Calculated properties

formula  space group  theory  result
Ag1 Hg2 I5  P1  r2SCAN+rVV10  Ag 4d orbital occupancy per atom 9.9; occupied Ag 4d band center relative to the valence band maximum -2.63 eV; Hg 5d orbital occupancy per atom 10; occupied Hg 5d band center relative to the valence band maximum -6.31 eV; I 5p orbital occupancy per atom 5.4; occupied I 5p band center relative to the valence band maximum -1.66 eV
Br1 Fr2 H1  R-3m  r2SCAN+rVV10  energy spacing of the two uppermost valence bands 1.75 eV